Within EV93, ordered In1.5Ga0.5NAs (010) (space group No. 8) (3.8 Å thick film) is found to have an E_vac − E_CBM of 3.20 eV.
Within DFT (r2SCAN), a sheet of PbGeI4 (space group C2/m) (3 layers) is found to have an E_vac − E_CBM of 3.78 eV.
Within DFT (r2SCAN), Mg2CdSe3 (010) (space group No. 9) (12.7 Å thick film) is found to have an E_vac − E_CBM of 3.74 eV.
A freestanding sheet of Hf2PtSe4Te2 (space group No. 8) (1L) was studied in SCAN (remark: doubtful), where its E_vac − E_CBM equals 4.52 eV.
A (100) slab of YAl3O6 (~10 Å thick, indexed on the ordered crystal's axes, outermost Al replaced by Lu) was studied in HISS, where its E_vac − E_CBM equals 0.96 eV.
The (11-20) surface of Ga3Al2P2Sb3 (space group R3m) (8.3 Å film) was studied in hybrid DFT (HSE06), where its E_vac − E_CBM equals 3.89 eV.
Within r2SCAN+D3(BJ)-ATM, the (100) surface of Li4OBr2 (space group I4/mmm) (5.8 Å film) is found to have an E_vac − E_CBM of 1.60 eV.
Within PBEsol+D3(BJ), the (110) surface of CsKSiH6 (space group F-43m) (5.7 Å film) is found to have an E_vac − E_CBM of 1.44 eV.
Within HSE06+D3, a freestanding sheet of GaSF (space group No. 58) (2 ML) is found to have an E_vac − E_CBM of 4.50 eV.
Within HSEsol, ordered InP0.5Sb0.5 (100) (space group No. 5) (10.9 Å thick film) (remark: doubtful: the k-mesh, or the interpolation on it, may be too coarse) is found to have an E_vac − E_CBM of 3.87 eV.
Within HISS+SOC, a sheet of W2Mo3S9Se (space group Cm) (1 layer) (remark: doubtful) is found to have an E_vac − E_CBM of 4.10 eV.
A (11-20) slab of silver indium diselenide (AgInSe2) (~9 Å thick, indexed on the ordered crystal's axes, outermost Se replaced by S) was studied in DFT-PBEsol, where its E_vac − E_CBM equals 4.87 eV.
Within DFT (r2SCAN), a (001)-oriented surface of calcium dioxide (CaO2) (space group No. 71) (6.8 Å thick film) is found to have an E_vac − E_CBM of 1.80 eV.
Within MVS, a sheet of HfZrSe2Te2 (space group Pm) (1 layer) is found to have an E_vac − E_CBM of 4.93 eV.
A (11-20) film of ScTlGeCl6 (about 10 Å thick (on the ordered crystal's own axes), with Br for the outermost Cl) was studied in hybrid DFT (HSE06), where its E_vac − E_CBM equals 3.06 eV.
Within r2SCAN+D3(BJ), neutral antisite Se on the In sublattice (Se_{In}) (site 1 of 3) in a sheet of ordered In0.875Ga0.125Se (32-site supercell) (remark: doubtful) is found to have an E_vac − E_CBM of 5.47 eV.
Pb5CdS6 (10-10) (space group No. 164) (10.7 Å thick film) was studied in hybrid DFT (HSE06), where its E_vac − E_CBM equals 3.78 eV.
The (11-20) surface of K4NaAt5 (space group R-3m) (7.5 Å film) was studied in r2SCAN+rVV10, where its E_vac − E_CBM equals 2.00 eV.
Within MS1, the (110) surface of ZnSiSb2 (space group I-42d) (6.4 Å film) is found to have an E_vac − E_CBM of 4.83 eV.
ordered InP0.8As0.2 (100) (space group No. 82) (9.3 Å thick film) was studied in hybrid DFT (HSE06), where its E_vac − E_CBM equals 3.26 eV.
Within DFT-PBEsol, ZrSnO4 (001) (space group No. 15) (7.6 Å thick film) is found to have an E_vac − E_CBM of 4.05 eV.
Within DFT (r2SCAN), a sheet of Hf2Pt3S7Se3 (remark: doubtful) is found to have an E_vac − E_CBM of 4.73 eV.
ordered Cd0.4Zn0.6Se (100) (space group No. 119) (4.1 Å thick film) was studied in DFT (LDA), where its E_vac − E_CBM equals 3.74 eV.
CdHg2Se2Te (100) (space group No. 36) (6.6 Å thick film) was studied in vdW-DF2, where its E_vac − E_CBM equals 4.60 eV.